Simulation summary

compound  system  functional  remark  result
polar orthorhombic (Pca21) HfO2 with Lu on 6.25% of the cation sites and compensating vacancies on 1.56% of the O sites  (001) film at 0% biaxial strain, one quasi-random Hf30Lu2O63 cell, uniform polarization reversal through the tetragonal structure  HSE06 on r2SCAN+rVV10 geometries  not checked against measurements  activation barrier for ferroelectric switching 66.3 meV per formula unit
wurtzite GaN with Cr on 8.33% of the cation sites  stress-free, one quasi-random Ga44Cr4N48 cell, lowest unconstrained path found for polarization reversal in 48 formula units  DFT (PBEsol)  not checked against measurements  activation barrier for ferroelectric switching 104.5 meV per formula unit
wurtzite-type GaN with beryllium substituted on 16.7% and titanium on 16.7% of the cation sites  zero pressure, single Ga₃₂Be₈Ti₈N₄₈ SQS realization, uniform (no nucleation or domain walls) switching through the layered hexagonal structure  DFT-LDA  not checked against measurements  activation barrier for ferroelectric switching 298.9 meV per formula unit; reaction energy of polarization switching, E_final − E_initial, without dopant rearrangement 0.8 meV per formula unit; ferroelectric polarization Ps along c, half of the total reversal 2P_s 136.3 μC/cm²
wurtzite AlN with Hf on 6.25% of the cation sites and compensating vacancies on 2.08% of the cation sites  (0001) film at -2% biaxial strain, one quasi-random Al44Hf3N48 cell, lowest unconstrained path found for polarization reversal in 48 formula units  r2SCAN meta-GGA  not checked against measurements  activation barrier for ferroelectric switching 79.1 meV per formula unit